In the lab, MoO2 (P42/mnm) shows a formation enthalpy of -130 kcal/mol, or -1.879 eV/atom (tetragonal, TiO2 type, 298 K).
Task: estimate the r2SCAN meta-GGA result for rutile MoO2 (P42/mnm).
Answer: formation energy -2.04 eV/atom

Task: estimate the r2SCAN meta-GGA result for tetragonal Cs2CuSb (#84).
Answer: volume 41.3 Å³/atom